PBEsol predicts that the (100) surface of ordered CdSe₀.₂Te₀.₈ [Imm2, No. 44] (d_slab = 9.1 Å) has a specific surface energy of 0.27 J/m2.

PBEsol predicts that the point defect Vac_Pt× in BaPtIn₅ [P4/mmm, No. 123] (supercell size: 28 atoms) has an electronic DOS in a window of about ±0.4 eV centered on the Fermi energy of 0.403 states/eV per atom.

HISS gives the point defect Si_C in ZrTiCSe [P6₃mc, No. 186] (1 in every 8 substituted) an electronic DOS in a window of about ±0.4 eV centered on the Fermi energy of 0.230 states/eV per atom.

PBEsol gives Li substituting for Fe in Fe2B [I4/mcm] (1 in 16) an electronic DOS in a window of about ±0.4 eV centered on the Fermi energy of 0.872 states/eV per atom, a spin polarization P close to the Fermi level of -5.75 %, a net spin magnetization integrated over the cell of 23 μ_B and a largest local magnetic moment (spin contribution) of 1.677 μ_B.

r²SCAN predicts that the point defect Vac_Cl× in Rb₂AuCl [R-3m, No. 166] (supercell size: 28 atoms) (remark: doubtful: the moment doesn't fit the electron count, so bands are partly filled on this k-mesh) has a net spin magnetization integrated over the cell of 0.750 μ_B and a largest local magnetic moment (spin contribution) of 0.014 μ_B.

TM gives the point defect Ga_Zn× (site 2 of 2) in MgIr₄Zn₂Ga [P4/mmm, No. 123] (supercell size: 32 atoms) an electronic DOS in a window of about ±0.4 eV centered on the Fermi energy of 0.495 states/eV per atom.

PBEsol gives Hf₄NiGe₄ [C2/m, No. 12] an electronic DOS in a window of about ±0.4 eV centered on the Fermi energy of 0.442 states/eV per atom.

vdW-DF2 predicts that the point defect Pd_Ag× in PdAu₉Ag₂ [P4/mmm, No. 123] (supercell size: 24 atoms) has an electronic DOS in a window of about ±0.4 eV centered on the Fermi energy of 0.305 states/eV per atom.

r²SCAN gives the (100) surface of Li4CuNBr2 [Immm] (7.3 Å film) a calculated energy gap of 0.76 eV.

r2SCAN+D3(BJ) gives the (100) surface of Ga₃AlBAs₅ [Imm2, No. 44] (d_slab = 3.8 Å) a calculated minimum direct band gap of 1.453 eV.

r²SCAN gives the point defect Pt_Ti (3-fold site) in Ti₈C₅ [R-3m, No. 166] (1 in every 16 substituted) an electronic DOS in a window of about ±0.4 eV centered on the Fermi energy of 0.521 states/eV per atom.

AM05 gives Nb₄Mo₅ [P-3m1, No. 164] an electronic DOS in a window of about ±0.4 eV centered on the Fermi energy of 0.575 states/eV per atom.